First-principles data

At the r²SCAN level, the Li-B pair (Li_Ga–B_Ga) in alpha-gallium mononitride (charge -2, C1 symmetry, local vibrational mode: the 4th highest of 8 found about its light atoms, mostly of atoms other than the defect's B, in a phonon gap) (remark: further local modes may be missing) shows a squared amplitude of the normalised mass-weighted eigenvector on one N atom at a distance of 1.72 Å from the defect B of 0.04.